Calculated properties

* Cu substituting for Al at the Σ3 (111)[1-10] symmetric tilt grain boundary in CsCl-type IrAl, substituting on the most compressed Al site, one solute atom per 0.62 nm²: r2SCAN (remark: not checked against measurements) energy of the segregated solute minus that of the solute on a substitutional site in bulk IrAl 0.94 eV